Computed values

DFT-LDA predicts that Hf3TiB8 (P6/mmm, No. 191) has a density of states within about 0.4 eV of the Fermi level of 0.108 states/eV per atom, a shear modulus (Hill average) of 265.2 GPa, a Young's modulus (Hill average) of 602.3 GPa, an elastic constant C11 of 655.9 GPa, an elastic constant C12 of 69.27 GPa and an elastic constant C13 of 136.8 GPa.

DFT (PBEsol) predicts that rock salt barium selenide (Fm-3m, No. 225) (-1% biaxial strain parallel to (001)) has a shear modulus (Hill average) of 23.44 GPa, a Young's modulus (Hill average) of 59.64 GPa, an energy relative to the unstrained cell of 2.595 meV/atom, a mean in-plane stress, positive in tension of -1.109 GPa and a Poisson's ratio (Hill average) of 0.272.

DFT (PBEsol) gives Ag2InAu (P4/mmm) a lowest optical phonon at the zone centre (negative if imaginary) of 74.76 cm⁻¹, a resistivity from phonons at 300 K (in the basal plane) of 5.807 μΩ cm, a resistivity from phonons at 300 K (along c) of 6.685 μΩ cm, an electron-phonon coupling constant λ of 0.357 and an electrons' mean free path at 300 K of 15.72 nm.

DFT (PBEsol) gives zinc-blende BeS (F-43m) (remark: without LO-TO splitting) a top optical phonon of 577 cm-1.